amorphous InGaO_x (In/Ga = 2/1), O atom (bonded to 2 In and 1 Ga; 2.82 Å from the defect) at an O vacancy holding one H (charge +1; as H on metal; the missing O was bonded to 2 In and 1 Ga; nearest metals Ga at 1.9 Å, In at 2.0 Å, In at 2.1 Å, Ga at 3.4 Å and In at 3.6 Å) | HSE06 on r2SCAN geometries (remark: such values missed their lab check; a learned potential made the glass) | ¹⁷O NMR quadrupolar coupling parameter C_Q: 3.26 MHz
β-Si3N4(0001) (NH2: 6.0 nm⁻², NH: 6.0 nm⁻²), band of the bend of NH bonded to two Si (the higher in wavenumber of 2 such; one mode per cell) at the reacting site before the step N-H* + Hf(NMe2)4 → N-Hf(NMe2)3* + HNMe2, 1.5 nm² cell | r2SCAN+rVV10 (remark: such values missed their lab check in r2SCAN+rVV10) | wave number (harmonic): 1224 cm⁻¹ | harmonic wavenumber with deuterium substituted for hydrogen: 1053 cm⁻¹
an adatom of O on free-standing monolayer h-BN | rev-vdW-DF2 (remark: not checked against measurements) | E_form (neutral, from O2 gas): 1.13 eV
underdense amorphous InGaZnO4 of density 5.53 g/cm³, O atom (bonded to 3 In and 1 Ga; to 2 In and 2 Ga without the defect; 3.56 Å from the defect) at interstitial H (charge -1; as a hydroxyl; nearest metals In at 2.5 Å, In at 2.7 Å, Ga at 2.9 Å, In at 3.0 Å and Ga at 3.0 Å) | LAK on r2SCAN geometries (remark: such values missed their lab check; a learned potential made the glass; it may ionize in a larger cell; metals trap two of the electrons, and in HSE06 such forms are almost never as stable as charge +1) | ¹⁷O NMR quadrupolar coupling parameter C_Q: 3.42 MHz
neutral Cr atom interacting with a neutral Se atom in vacuum, lowest electronic state found, relative to the separate atoms | scalar-relativistic Hartree-Fock (remark: not checked against measurements) | energy relative to the separated atoms at R = 2 Å: 0.455 eV
orthorhombic Cu2GeSe3, r2SCAN structure, axes a < c < b | LAK (remark: its Fermi surface is small, so slight doping could change this greatly; it has a gap, or nearly one, in some functional, so may be no metal) | a-axis ρ₀λ figure of merit in the constant-mean-free-path approximation: 92.1 ×10⁻¹⁶ Ω m² | resistivity–mean free path product for transport along b, constant-λ approximation: 400 ×10⁻¹⁶ Ω m² | c-axis ρ₀λ figure of merit in the constant-mean-free-path approximation: 234 ×10⁻¹⁶ Ω m² | resistivity-mean free path product ρλ in the constant-λ approximation (from the orientationally averaged conductivity): 170 ×10⁻¹⁶ Ω m²
the reaction TaCl5* + AlH3* → AlH3Cl* + TaCl4* on Al-terminated Al3Ta(110) | harmonic transition-state theory on r2SCAN+rVV10//rev-vdW-DF2 (remark: the same calculation in rev-vdW-DF2 missed its lab check on barriers) | log10(kf/s⁻¹) at 200 °C, per site at unit coverages: 6.0 | log10(kf/s⁻¹) at 300 °C, per site at unit coverages: 7.2 | log10(kf/s⁻¹) at 400 °C, per site at unit coverages: 8.0
amorphous In-Ga-Zn oxide (In:Ga:Zn = 2:1:2), hydroxyl's H at interstitial H (charge -1; with two electrons trapped on metals) | r2SCAN meta-GGA (remark: such values missed their lab check, which had only other elements; a learned potential made the glass; most sites may ionize in a larger cell; some sites aren't minima in HSE06; most sites include a lasting rearrangement of the glass; most sites are probably less stable than at charge +1) | site-averaged ²H NMR quadrupolar coupling magnitude C_Q (16 sites): 0.230 MHz | unsigned quadrupolar coupling C_Q of the ²H nucleus, lowest value among 16 sites: 0.160 MHz | max abs(C_Q) for ²H over 16 sites: 0.303 MHz | standard deviation (1σ) of the magnitude of the ²H quadrupolar coupling constant C_Q over 16 sites: 0.050 MHz | absolute ²H quadrupole coupling constant C_Q, averaged over the 3 sites where the attached O is coordinated by 2 In and 1 Zn: 0.223 MHz | absolute ²H quadrupole coupling constant C_Q, averaged over the 3 sites where the attached O is coordinated by 1 In and 1 Zn: 0.236 MHz
HfZrO4 [Pc], F on O's site next to interstitial H, polar orthorhombic phase, Hf and Zr in alternate (001) planes, charge -1, spin 1/2, on the O site with 1 Hf and 2 Zr at a mean 2.11 Å, about C1 symmetry, nucleus: Zr with 1 H at 2.04 Å, 6 O at 2.06 to 2.55 Å and 1 F at 2.50 Å, 3.51 Å from the atom with the most spin | r2SCAN on HSE06 geometries (remark: this charge is never the stable one) | local spin population from Voronoi analysis: 0.259 electrons
clean Ir(111) surface, W atom (in F4W; bonded to 4 F, and to Ir of the surface) of the adsorbed product of the step WF5* → WF4* + F* (earlier: WF6 dissociates at its bond to F), coverage 0.98 per nm² | PBEsol ΔSCF on r2SCAN+rVV10 geometries (remark: its lab check passed, but had no case like this; its calibration, in a metal, may not carry over; the product may have lower forms; less sure for a transition metal in a compound) | Fermi-referenced W 4f7/2 XPS binding energy calibrated to a single measured peak: 33.99 eV
atomic Cl adsorbed on hydroxylated anatase TiO2(001), with 4.7 terminal OH per nm², coverage 0.78 per nm² | r2SCAN+rVV10 (remark: the real surface's reconstruction is left out) | sum of the net atomic Bader charges over the adsorbate: -0.21 e | vacuum level shift upon adsorption: 0.43 eV | magnitude of the net Hirshfeld spin moment on the adsorbate: 0.68 Bohr magnetons
the aqueous conversion of [SiO(C6H4O2)(OH)2]²⁻ (tetrahedral, singlet, ligand bound by 1 phenolic O) to [Si(C6H4O2)(OH)4]²⁻ (trigonal bipyramidal, singlet, ligand bound by 1 phenolic O), balanced by liquid water; ligand, in any protonation state: catecholate | r2SCAN-D4/SMD//B3LYP-D4 with no outer waters (remark: not checked against measurements) | standard Gibbs energy change (ΔG°, 25 °C): 8.2 kJ mol⁻¹
TiBr4·CH3CH(CH3)OH adduct preceding gas-phase protolysis to Ti(CH3CH(CH3)O)Br3 and HBr, singlet | ωB97X-D3(BJ) | hydrogen–bromine distance for the bond that the reaction forms: 2.61 Å | hydrogen-bromine bond order from Mayer analysis for the bond that the reaction forms: 0.03
monoclinic HfO2(010) between Mo(110) electrodes, Hf atom (bonded to 5 O at 2.00 to 2.46 Å and 1 Mo at 3.46 Å; 2.5 Å into the monoclinic HfO2(010) from the electrode's outer plane) in a stack | r2SCAN ΔSCF (remark: atoms' shifts narrowly missed their lab check; one small model of the interface; a final state screened by an electron from the metal, up to 1 eV under the poorly screened one; the oxide's binding energies are probably too high) | ΔBE (Hf 4f, Fermi-referenced solid minus vacuum-referenced HfF4 gas): -9.44 eV
NbSi2 [#180], silicon interstitial | RPBE + transition-state theory with r2SCAN vibrations (remark: the same calculation in r2SCAN missed its lab check on diffusion in compounds) | log₁₀(Dd / cm² s⁻¹) of the defect itself at 300 °C, perpendicular to the c axis: -6.0
amorphous SiO2 with 4.1 OH per nm², C atom (bonded to 3 H and N; one of 4 alike) of intact adsorbed Hf(NEtMe)4, coverage 0.69 per nm² | r2SCAN+rVV10 (remark: one small patch, and a learned potential made the glass; the surface is metastable, as it has a lower form; at best metastable, as a reacted form is lower) | minimum C–H bond length: 1.09 Å | maximum C–H bond length: 1.10 Å | internuclear distance of the carbon-nitrogen bond: 1.45 Å | z − z(top heavy atom of the adsorbate-free surface): 4.1 Å
amorphous phase of AlN, reaction Al-N + HCl → Al-Cl + H-N of one molecule with one Al-N bond, at one 1.92 Å bond picked as typical, with the attacked Al bonded to 4 N, and the leaving N to 4 Al at angles of 102°, 106° and 124° to the bond | PBE0-D3(BJ) on r2SCAN+rVV10 geometries (remark: the same calculation in r2SCAN+rVV10 missed its lab check on reaction energies; a learned potential made the glass; other bonds change too; the search is unsure in glasses with a metal; the molecule falls apart with no barrier) | reaction energy ΔE referenced to the isolated molecule and the bare glass, negative if favorable: 1.85 eV
(001) slab of ZrO2 in the polar orthorhombic Pca2_1 phase between the SrO faces of shorted SrVO3(001) electrodes, 8 cation planes thick, cubic perovskite SrVO3 strained to fit the film, abrupt single-domain model, polarization counted from cubic fluorite, at the interface that the polarization points toward | r2SCAN+rVV10 (remark: not checked against measurements; the electrode is strained by up to 6.3%) | distance between the film's outermost cation plane and the first electrode plane: 2.32 Å | rumpling of the electrode's first atomic plane: 0.56 Å | Bader charge per unit area of the electrode half nearer the interface: -1.43 e/nm² | average atoms-in-molecules (AIM) charge q(O) of the film's outermost oxygen: -1.35 e | z(outermost O) − z(outermost cations) in the film (z pointing outward): 0.24 Å
wurtzite Al0.67Sc0.33N in which Mg replaces 4.17% of the cations and O replaces 4.17% of the anions, stress-free, one quasi-random Al30Sc16Mg2N46O2 cell | HSE06 hybrid DFT | ε⊥^S (static, E ⊥ c): 9.12 | κ33 (static, fixed strain): 13.64
p(2×1)-O/Mo(110) (0.5 ML, threefold hollow), N atom (bonded to 2 H and N, and to Mo of the surface; one of 2 alike) of intact adsorbed N2H4, coverage 0.89 per nm² | r2SCAN ΔSCF on r2SCAN+rVV10 geometries | Fermi-referenced N 1s XPS binding energy calibrated to a single measured peak: 401.23 eV
the reaction SiH3* → SiH2* + H* on Si-terminated C49-TiSi2(021) (axes a < c < b) | rev-vdW-DF2 | Si–H distance in the transition state, breaking bond: 2.31 Å | imaginary frequency of the transition state (magnitude, rigid slab): 284 cm⁻¹ | net charge on the adsorbate at the saddle point (Bader partitioning): -0.61 e | ZPE difference between transition state and initial state: -0.08 eV
wurtzite GaN with Zn on 8.33% of the cation sites and Si on 8.33% of the cation sites, (0001) film at 0% biaxial strain, one quasi-random Ga40Zn4Si4N48 cell | DFT (PBEsol) (remark: not checked against measurements) | ε⊥^S (static, E ⊥ c): 10.40 | κ33 (static, fixed strain): 11.59
bare Al(111), O atom (in Cl2MoO; bonded to Mo, and to Al of the surface) of the adsorbed product of the step MoO2Cl2 → MoOCl2* + O*, coverage 0.91 per nm² | PBEsol ΔSCF on r2SCAN+rVV10 geometries (remark: its lab check passed, but had no case like this; the product may have lower forms) | Fermi-referenced O 1s XPS binding energy calibrated to a single measured peak: 530.51 eV
bare NiAl(110) surface, surface Al atom (bonded to 6 Ni and 2 Al, and to Cl of the adsorbate; 0.2 Å above the adsorbate-free surface's top heavy atom; one of 2 alike) beside intact adsorbed AlCl3, coverage 1.08 per nm² | r2SCAN on r2SCAN+rVV10 geometries | Al Bader charge (ground state): 1.71 e | final-state partial charge on Al from Bader analysis, including the charge of the core hole: 0.25 e
Si(100)-(2×1):H with one H bonded to each Si of every dimer, band of the wag of CH2 bonded to C and Si (mixed with the rock of CH3 bonded to C; one mode per cell) at the reacting site after the step Si-H* + Si(nPr)(OMe)3 → Si-Si(nPr)(OMe)2* + MeOH, 1.2 nm² cell | DFT (PBEsol) (remark: not checked against measurements; the product may have lower forms; rough, from few k-points) | IR intensity per cell summed over both in-plane directions: 27 km/mol
short-circuited Mo(110)/Hf0.5Zr0.5O2(001)/Mo(110) capacitor with a polar Pca2_1 film, 8 cation planes thick, ordered alloy, bcc Mo strained to fit the film, abrupt single-domain model, polarization counted from cubic fluorite, with 1/2 H added for each outermost cation at its top interface, polarized toward the top interface | PBEsol on r2SCAN+rVV10 geometries (remark: not checked against measurements) | out-of-plane electric field in the film (negative when opposite to the polarization): 0.6 MV/cm
transition state of the gas-phase protolysis Si(CH3)3(N(CH3)2) + CH3OH → Si(CH3)3(OCH3) + HN(CH3)2, singlet path | ωB97X-D3(BJ) | distance between the Si and N atoms of the bond being broken: 1.89 Å | bond order (Mayer) of the Si–N bond undergoing cleavage: 0.77 | distance between the H and O atoms of the bond being broken: 1.33 Å | bond order (Mayer) of the H–O bond undergoing cleavage: 0.37 | Si···O separation in the nascent bond: 2.25 Å | forming-bond Si-O Mayer BO: 0.39
the aqueous equilibrium [Ge(C2H3O2)(OH)3(H2O)] + C2H4O2 ⇌ [Ge(C2H3O2)(C2H4O2)(OH)3] + H2O, ligand, in any protonation state: acetate | DLPNO-CCSD(T)/CBS//B3LYP-D4 plus ωB97M-V/SMD solvation with no outer waters (remark: not checked against measurements, and ωB97M-V/SMD's mean absolute error on binding constants is 8.1 log units) | log_10 K (25 °C): -0.6
P21/c monoclinic phase of ZrO2 with Ba dopants at 6.25% of cation sites and charge-neutralizing O vacancies at 3.12% of sites, clamped to the polar phase's (111) plane at -2% biaxial strain, in its own lowest orientation, one quasi-random Zr30Ba2O62 cell | r2SCAN+rVV10 (remark: not checked against measurements) | smallest pseudocubic lattice constant: 5.123 Å | intermediate axis length of the pseudocubic unit cell: 5.172 Å | largest pseudocubic lattice parameter: 5.330 Å
Pca2₁ Hf0.5Zr0.5O2 with 6.25% La on cation sites, compensated by vacancies on 1.56% of O sites, (111) film at +3% biaxial strain, one quasi-random Hf15Zr15La2O63 cell | DFT (PBEsol) (remark: not checked against measurements) | lattice parameter a: 5.332 Å | b lattice parameter: 5.130 Å | c-axis length: 5.144 Å
interstitial O at the coincidence interface of Al-terminated θ-CuAl2(001) with Ti(0001), most stable site, one solute atom per 1.08 nm², matched at 3:15 surface cells, rotated by 15°, Ti strained by 0.1% and -3.6% | r2SCAN meta-GGA (remark: an idealized interface, with no sites tried inside the Ti; the partner has distorted; the host has moments that may be an artifact; the interface was relaxed in a higher electronic state) | smallest O-Ti spacing around the O solute: 1.99 Å | Voronoi volume of the O solute: 10.2 Å3
reaction Ru(dmbd)(CO)3* + O* → Ru(dmbd)(CO)2* + CO2* on Ru(10-11), dmbd: 2,3-dimethylbutadiene | harmonic transition-state theory on optB88-vdW//rev-vdW-DF2 (remark: the same calculation in rev-vdW-DF2 missed its lab check on barriers; only an estimate, as no saddle converged) | log10(kf/s⁻¹) at 200 °C, per site at unit coverages: -2.8 | log10(kf/s⁻¹) at 300 °C, per site at unit coverages: 0.1 | log10(kf/s⁻¹) at 400 °C, per site at unit coverages: 2.1 | log10 of the site-normalized backward rate constant in s⁻¹ at unit coverages, 300 °C: 6.7